Computed values

Q: What does PBE give for the (010) facet of magnesium zinc oxide (MgZn2O3) [Imm2, no. 44] (9.8 Å film)?
A: The mean NN distance is 1.942 Å, the film thickness measured between the outermost atomic centers is 8.068 Å and the separation of the closest pair of atoms is 1.870 Å.

Task: estimate the PBE result for the (001) facet of tetragonal tungsten disilicide (3.9 Å film).
Answer: mean NN distance 2.533 Å, film thickness measured between the outermost atomic centers 2.498 Å and separation of the closest pair of atoms 2.497 Å

Task: estimate the PBEsol result for the (111) facet of Pd-Ru compound PdRu3 [Pm-3m, no. 221] (13.1 Å film).
Answer: mean NN distance 2.616 Å, film thickness measured between the outermost atomic centers 10.92 Å and separation of the closest pair of atoms 2.567 Å

Q: What does PBE give for the (010) surface of MnFeCo2 [Immm] (4.1 Å film)?
A: The mean NN distance is 2.389 Å, the film thickness measured between the outermost atomic centers is 2.407 Å and the separation of the closest pair of atoms is 2.308 Å.